Hg1 S2 Zn1 (P3m1), shear strain of +2.25% between the [11̄00] and [112̄0] directions / DFT (PBEsol) / computed E_g (direct): 0.184 eV